Simulation summary

formula; symmetry; case; theory; remark; result
Cr2Ni13; P-1; neutral Ni monovacancy (VNi) (site 7 of 7), 30-atom cell; DFT (r2SCAN); -; "average outward displacement of the defect's nearest neighbors -0.039 Å; greatest distance moved by any host atom 0.081 Å"
Ca2Cu4Ga3Si; P-4m2; -; r²SCAN+SOC; -; N(E) within ~0.4 eV of E_F 0.379 states/eV per atom
Cs2BaCd2Se4; C2/m; Cl substituting for Se (3-fold site), 1 in 12; AM05; doubtful: the moment doesn't fit the electron count, so bands are partly filled on this k-mesh; "calculated widest gap in the density of states around E_F 0.748 eV; calculated electronic gap between occupied and empty levels 0.000 eV"
Cr7Se8; C2/m; Se-site S (SSe) (site 1 of 3), 1 in 16; PBEsol+DMFT; -; "max. long-lived d moment (PM state) 3.621 μB; largest instantaneous d-shell magnetic moment 3.816 μB"
Fe2PdAl2B2; Cmmm; -; PET-OMat-S (machine-learned potential); -; compression modulus 184 GPa
Cs2H2SSe; P1; neutral H monovacancy (VH) (next to 1 S), 36-atom cell; PBEsol+D3(BJ); doubtful: differences from other cells or methods may come from unequal k-meshes, smearings or other settings; largest local spin magnetic moment μ_spin 0.466 μB
Li14P2N6O3; P-3; neutral N vacancy, 25-atom cell; r²SCAN+rVV10; -; "net magnetic moment of the simulation cell (spin only) 1 μB; largest local spin magnetic moment μ_spin 0.066 μB"
Sr2Mn2OSe2F2; I4/mmm; P substituting for Se, 1 in 8; hybrid DFT (HSE06); -; "calculated widest gap in the density of states around E_F 2.166 eV; calculated electronic gap between occupied and empty levels 0.000 eV"
Au2CuIn; I-4m2; -; BEEF-vdW; -; N(E) within ~0.4 eV of E_F 0.285 states/eV per atom
LaSc2BiO6; Pmm2; -; hybrid DFT (HSE06); -; "lattice constant a 3.801 Å; b lattice parameter 7.807 Å; lattice constant c 5.079 Å"
SrLaGa2; P-1; neutral Ga self-interstitial (Ga_i), 32-atom cell; DFT (r2SCAN); -; greatest distance moved by any host atom 0.473 Å
PdZn3; Pm-3m; (111) surface, 4.4 Å film; WC; doubtful; N(E) within ~0.2 eV of E_F 0.436 states/eV per atom
Ti4Fe2As3(010); Amm2; 11.1 Å film; PBEsol+DMFT; -; "max. long-lived d moment (PM state) 2.283 μB; largest instantaneous d-shell magnetic moment 2.571 μB"
Cu; Fm-3m; V substituting for Cu, 12.5% V; r²SCAN+rVV10; -; "N(E) within ~0.4 eV of E_F 0.476 states/eV per atom; spin polarization ratio near the Fermi energy 22.35 %; net magnetic moment of the simulation cell (spin only) 3.03 μB; largest local spin magnetic moment μ_spin 2.257 μB"
Mg2InN; P63/mmc; -; hybrid DFT (HSE06); doubtful: it includes the strain energy of another functional's geometry; formation energy -0.46 eV atom⁻¹
SnZnO2(010); Pm; 11.9 Å film; DFT-PBEsol; -; electron affinity 3.33 eV
Hf3Ru2NiGa2Al; Amm2; -; DFT (r2SCAN); -; "crystal density 11.04 g/cc; average nearest-neighbor distance ⟨d_NN⟩ 2.593 Å; lattice constant a 3.281 Å; b lattice parameter 12.34 Å; lattice constant c 7.149 Å; mean bond length at the Hf site for 13-fold coordination 2.939 Å"
RbLiO(010); Pnma; 8.7 Å film; WC; -; electron affinity 0.56 eV
W3Mo2S6Se4; Cm; 2D sheet, 1 layer; r²SCAN+D3(BJ); -; IP 5.74 eV
RhTe6Cl3; R-3c; neutral Te self-interstitial (Te_i), 40-atom cell, from the pure elements; optB86b-vdW; doubtful: it includes the strain energy of another functional's geometry; energy of formation 1.02 eV
MgYNi2Si2(10-10); P-3m1; 7.0 Å film; MACE-MPA-0 (machine-learned potential); -; surface energy 1.82 J/m²
Ca5N2SeS; Cm; -; hybrid DFT (HSE06); -; average volume per atom 21.3 Å3/atom
Hf3ScAs2; P-4m2; -; DFT (LDA); -; average volume per atom 17.9 Å3/atom
ZrNi4Ag; F-43m; neutral Ag monovacancy (VAg), 24-atom cell; r²SCAN+rVV10; -; N(E) within ~0.4 eV of E_F 0.747 states/eV per atom